{"formula": "TmAuGe", "sg": "P63mc", "xc": "r2SCAN meta-GGA", "volume [Å³ per atom]": 20.1}
{"formula": "Ti4IrPd intermetallic", "sg": "#123", "xc": "r2SCAN meta-GGA", "volume [Å³ per atom]": 15.6}
{"formula": "Fe3Ir intermetallic", "sg": "#194", "xc": "r2SCAN meta-GGA", "plasma frequency [eV]": 3.13, "rms Fermi velocity [×10⁵ m/s]": 2.52, "resistivity times mean free path [×10⁻¹⁶ Ω m²]": 13.5, "lowest plasma frequency [eV]": 2.94, "highest plasma frequency [eV]": 3.49, "resistivity times mean free path along best axis [×10⁻¹⁶ Ω m²]": 12.1}
{"formula": "C32H28N2O6S2", "sg": "#2", "xc": "r2SCAN+rVV10", "calculated band gap [eV]": 2.43}
{"formula": "Sr7CaMnFe7O24", "sg": "R3m", "xc": "r2SCAN+U", "formation energy [eV per atom]": -2.26}
{"formula": "calcium pyroniobate", "sg": "#12", "xc": "r2SCAN meta-GGA", "bulk modulus [GPa]": 92}
{"formula": "lead zirconium oxide PbZr3O7", "sg": "#11", "xc": "r2SCAN meta-GGA", "gap slope with pressure [meV/GPa]": 4.7, "calculated gap slope with log volume [eV]": -0.62, "calculated least direct gap slope with log volume [eV]": -1.46, "hydrostatic bulk modulus [GPa]": 132}
{"formula": "rubidium molybdenum bromide RbMoBr6", "sg": "#15", "xc": "r2SCAN+U+rVV10", "effective density of valence states at 300 K [per cm³]": 1.3e+20, "distance to the next valence band of its spin [eV]": 0.00, "distance to the valence top of the other spin [eV]": 0.14}
{"formula": "Mg4ZnSn intermetallic", "sg": "#166", "xc": "r2SCAN meta-GGA", "formation energy [eV per atom]": -0.08}
{"formula": "Cu2Zn5 intermetallic", "sg": "#15", "xc": "r2SCAN meta-GGA", "interband ε2 (3 eV)": 20, "interband ε2 (5 eV)": 4.3}
{"formula": "GaPSiSr2", "sg": "#11", "xc": "HSE06 hybrid DFT", "calculated least direct gap [eV]": 0.96, "calculated band gap with spin-orbit coupling [eV]": 0.44}
{"formula": "rubidium scandium chromium oxide RbScCr2O8", "sg": "#62", "xc": "r2SCAN shifted to the HSE06 gap", "onset of direct absorption at 1 per μm [eV]": 4.12, "calculated onset above band gap [eV]": 0.12, "onset of direct absorption at 10 per μm [eV]": 4.29, "direct absorption at 589 nm [per μm]": 0.00, "efficiency of an ideal solar cell 0.5 μm thick by direct absorption [%]": 0.0}